Simulation summary

low-density a-InGaZnO$_4$ (ρ = 5.24 g/cm³), O atom (neighbours Ga at 1.87 Å (which has 4 O), Ga at 1.87 Å (4 O), In at 2.20 Å (3 O); 3.92 Å from the defect) at an O vacancy holding one H (charge 0; as H on metal; the missing O was bonded to 1 In and 2 Zn; nearest metals Zn at 1.6 Å, Zn at 2.0 Å, In at 2.1 Å, Zn at 3.8 Å and In at 4.0 Å) / HSE06 on r²SCAN geometries (remark: a learned potential made the glass; it may ionize in a larger cell; this form is never the stable one in HSE06) / s-like net spin within the atom's PAW radius 0.013 electrons / atomic p spin population (PAW sphere) 0.040 electrons